Task: estimate the DFT-HSE06 result for H_i in an m-HfO2(010) stack with TiN(001) electrodes on both sides (9.4×10¹³ defects/cm² in monoclinic HfO2, 10.4 Å from the electrode's outermost atomic layer at interface 2) (remark: one site in one model).
Answer: charge state q(EF = EF,electrode) -1 e, electrons donated by the defect to the electrode (Bader) -0.48, nearest-neighbour distance of the H atom (H–Hf) 1.99 Å and hydrogen Bader charge -0.53 e

Q: What does DFT-r2SCAN give for V_O in a TiN(001)/m-ZrO2(010)/TiN(001) stack (in monoclinic ZrO2, 7.2 Å from the outermost electrode layer at interface 1, site with 3 Zr nearest neighbours, areal density 9.2×10¹³ cm⁻²) (remark: one site in one model)?
A: The charge state q(EF = EF,electrode) is 0.00 e, the electrons donated by the defect to the electrode (Bader) is 0.07 and the shortest cross-vacancy Zr-Zr distance is 3.27 Å.

Task: estimate the LAK result for La on Hf's site in a stack of monoclinic HfO2(010) between W(110) electrodes (in monoclinic HfO2, 10.5 Å from the outermost electrode layer at interface 1, site with 7 O nearest neighbours, areal density 9.4×10¹³ cm⁻²) (remark: one site in one model).
Answer: charge state q(EF = EF,electrode) -1 e, electrons donated by the defect to the electrode (Bader) -0.30 and lanthanum Bader charge 2.17 e